At the DD-RSH-CAM level, a Ti-on-La substitution in rhombohedral perovskite lanthanum aluminate shows a shortest Ti–O bond length, q = +1 of 1.82 Å, a Ti off-site displacement, q = +1 of 0.94 Å, a shortest Ti–O bond length, q = 0 of 2.02 Å, a Ti off-site displacement, q = 0 of 0.86 Å, a shortest Ti–O bond length, q = -1 of 2.15 Å and a Ti off-site displacement, q = -1 of 0.74 Å.